{"compound": "tetragonal Zr3Si5C8", "space_group": "P-4", "system": "(100)-plane biaxial strain: +1.5%, cell clamped out of plane", "method": "MS2", "hole effective mass m_h* harmonically averaged over directions [m_0]": 0.882, "energy difference ΔE with respect to the unstrained lattice [meV/atom]": 6.542, "⟨σ_∥⟩ (tension positive) [GPa]": 5.734}
{"compound": "orthorhombic TiSiCSn", "space_group": "Pmm2", "method": "PBEsol", "ρ [g/cm³]": 5.061, "average nearest-neighbour interatomic distance [Å]": 2.134, "unit cell dimension a [Å]": 3.016, "cell parameter along the b axis [Å]": 3.145, "c-axis lattice parameter [Å]": 7.148, "average distance from the Ti site to its 4 nearest neighbors [Å]": 2.762}
{"compound": "trigonal ZnCdMgTe3", "space_group": "P3m1", "method": "r2SCAN", "ε_s": 9.5}
{"compound": "Sn2Ge3Si3", "space_group": "Cm", "system": "-0.8% uniaxial strain along [001]", "method": "r2SCAN", "d_max from Sn to its first coordination shell [Å]": 2.705}
{"compound": "TiCl3", "system": "sheet", "method": "PBE", "unit cell dimension a [Å]": 6.096, "average nearest-neighbour interatomic distance [Å]": 2.427, "z_max − z_min of the atomic positions [Å]": 2.811}
{"compound": "cubic TiHfLaLiO6", "space_group": "F-43m", "system": "at p = 10 GPa", "method": "PBEsol", "remark": "doubtful", "hole effective mass m_h* harmonically averaged over directions [m_0]": 1.374}
{"compound": "rhombohedral TiSi4C5", "space_group": "R3m", "method": "PBE", "calculated electronic band gap [eV]": 1.01}
{"compound": "Ba5Mn3O10", "space_group": "I4/mmm", "method": "PBE+U", "unit cell dimension a [Å]": 5.527, "c-axis lattice parameter [Å]": 18.97}
{"compound": "WSiC2", "space_group": "P3m1", "system": "P3m1 order with 38% unlike pairs", "method": "TPSS", "calculated electronic band gap [eV]": 0.00}
{"compound": "monoclinic Sn4GeSi7", "space_group": "Pm", "method": "PET-OMAD-S (machine-learned potential)", "bulk modulus B_0 [GPa]": 64}
{"compound": "Ge2SSe", "system": "sheet", "method": "PBE+SOC", "ionization potential [eV]": 4.74}
{"compound": "GeSi5C6", "space_group": "Cm", "method": "GFN1-xTB (tight binding)", "m_e* [m_0]": 0.42}
{"compound": "monoclinic GeSi2O6", "space_group": "C2", "system": "-1.2% equibiaxial strain in (001)", "method": "rigid-ion Morse (force field)", "volume per atom [Å³/atom]": 13.4}
{"compound": "Sb2Se3", "system": "sheet", "method": "PET-MAD-S 1.6 (machine-learned potential)", "remark": "without LO-TO splitting", "highest-frequency Γ mode without LO–TO splitting [cm-1]": 205}
{"compound": "cubic perovskite ZrBaO3", "system": "(110)-plane biaxial strain: +2%, cell clamped out of plane", "method": "MACE-MPA-0+D3(BJ) (machine-learned potential)", "energy difference ΔE with respect to the unstrained lattice [meV/atom]": 13.16, "⟨σ_∥⟩ (tension positive) [GPa]": 6.603}
{"compound": "cubic SnFeLa2S6", "space_group": "Fm-3m", "method": "MACE-MPA-0 (machine-learned potential)", "volume per atom [Å³/atom]": 21.8}
{"compound": "rhombohedral Al8C5", "space_group": "R-3m", "method": "SevenNet-l3i5 (machine-learned potential)", "remark": "without LO-TO splitting", "highest-frequency Γ mode without LO–TO splitting [cm-1]": 778}
{"compound": "trigonal In5GaP3As3", "space_group": "P3m1", "method": "PBEsol+D3(BJ)", "remark": "doubtful: the gap is so narrow that the bands may be crossed or inverted", "calculated lowest direct bandgap [eV]": 0.116}
{"compound": "SnPbCl4", "system": "sheet", "method": "PBEsol", "ionization potential [eV]": 6.66}
{"compound": "ordered TiS0.5Se1.5", "system": "sheet, uniaxial ΔL/L_0 = +0.75% along the in-plane direction orthogonal to a shortest lattice vector", "method": "PBEsol", "E_vac − E_F [eV]": 5.39}
{"compound": "orthorhombic ordered W0.5Mo0.5O3", "space_group": "Imma", "method": "r2SCAN", "volume per atom [Å³/atom]": 14.1}
{"compound": "tetragonal CdMgGe2O4", "space_group": "P4mm", "method": "LDA", "enthalpy of formation [eV atom⁻¹]": -1.59}
{"compound": "hexagonal WS3", "space_group": "P6/mmm", "method": "r2SCAN", "remark": "doubtful: it includes the strain energy of another functional's geometry", "enthalpy of formation [eV atom⁻¹]": -0.06}
{"compound": "monoclinic Ca2SiN2Cl2", "space_group": "C2/m", "system": "at p = 2 GPa", "method": "HSE06@PBE", "calculated lowest direct bandgap [eV]": 4.457}